An interstitial oxygen atom in ordered In₀.₅Al₀.₅P (P-4m2) was studied in DFT (r2SCAN), where its Bader charge on O for defect charge state q = 0 equals -1.65 e and its Bader charge on O for defect charge state q = -2 equals -1.63 e.
Within hybrid DFT (HSE06), an adjacent Hf-on-W and O-on-Se substitution pair in suspended monolayer 2H-WSe₂ (remark: such sites, shapes and spins missed their lab check) is found to have a Bader net charge on oxygen in charge state -1 of -1.22 e, a net spin polarization N_↑ − N_↓ in the -2 charge state of 0.0 Bohr magnetons, a nearest-neighbour Hf–O distance in charge state -2 of 2.11 Å, a Bader net charge on hafnium in charge state -2 of 1.96 e, a nearest-neighbour O–W distance in charge state -2 of 2.04 Å and a Bader net charge on oxygen in charge state -2 of -1.22 e.